Calculated properties

Crystal; Space group; Method; Remark; Mixing enthalpy with respect to P-3m1 Y3AsS2 and P-3m1 Y3PS2 [meV/atom]
Y6AsPS4; C2/m, no. 12; DFT-LDA; doubtful: it includes the strain energy of another functional's geometry; 1.047